First-principles data

Calculations on $\mathrm{Au_{Sn}}$ (q = 0) in Au2 Sn2 Sr3 (C2/m, no. 12) (28-atom cell, chemical potentials of the pure elements) with PBEsol yield a formation energy of 0.2 eV.
With r2SCAN, we obtain for In substituting for Ge in YGe (Pnma) (1 in 16) a density of states within about 0.4 eV of the Fermi level of 0.459 states/eV per atom.
Calculations on As1 Bi3 Sc8 Te4 (R$\bar{3}$m, no. 166) with PBEsol yield a density of states within about 0.4 eV of the Fermi level of 0.512 states/eV per atom.
With MVS, we obtain for Cu1 S1 Tl1 (P4/nmm, no. 129) a hole mass (harmonic mean over directions) of 0.514 m_e.
With r2SCAN+D3(BJ), we obtain for In2 Sc1 Se4 (R$\bar{3}$m, no. 166) a lattice constant a of 4.041 Å, a lattice constant c of 40.72 Å, a density of 5.107 g/cm³, a mean distance to the nearest neighbour of 2.644 Å and a mean spacing of the layers of 13.57 Å.
Calculations on Hg1 Se2 Te1 Zn2 (P3m1, no. 156) with HSE06 yield an electron effective mass of 0.08 electron masses.
With mBEEF, we obtain for $\mathrm{Se_{As}}$ in As2 Ga3 In1 P2 (Amm2, no. 38) (substitution level 1/8) (remark: doubtful: it includes the strain energy of another functional's geometry) a substitution energy of 0.7 eV.
With HSE06, we obtain for Br2 Li1 Rb1(100) (Immm, no. 71) (6.4-Å-thick slab) an ionization energy of 6.5 eV.
Calculations on Ba1 Bi1 Cl3 I3 Li1 (P1, no. 1) with DD-r2SCANH yield a calculated band gap of 4.1 eV.
Calculations on $\mathrm{Bi_{Nb}}$ (site 2 of 2) in C4 Nb2 Si1 Ti1 (P3m1, no. 156) (substitution level 1/8) with r2SCAN yield a density of states within about 0.4 eV of the Fermi level of 0.397 states/eV per atom.
Calculations on MgNi2Ga (P4/mmm) with MACE-MPA-0 (machine-learned potential) yield a volume of 13 Å³ per atom.
Calculations on $\mathrm{Ni_{Zn}}$ in C1 Fe1 La2 Zn1 (P4/mmm, no. 123) (substitution level 1/6) with HSE06 (remark: doubtful) yield a net spin moment of the cell of 12.16 μB.
Calculations on $\mathrm{Ti_{Al}}$ (q = 0) (site 1 of 3) in Al3 Sc4 Ti1 (P4/mmm, no. 123) (32-atom cell, chemical potentials of the pure elements) with PET-OMat-S (machine-learned potential) yield a formation energy of 1.3 eV.
With PBEsol, we obtain for RbCrSe2 (P-3m1) an electron effective mass of 0.42 electron masses.
Calculations on Al1 Co1 Ti1 (Cmcm, no. 63) with PBEsol yield a density of states within about 0.2 eV of the Fermi level of 0.699 states/eV per atom.
With PBEsol, we obtain for Ge substituting for Ni in L12 Ni3Fe (Pm-3m) (1 in 24) a substitution energy of -0.2 eV.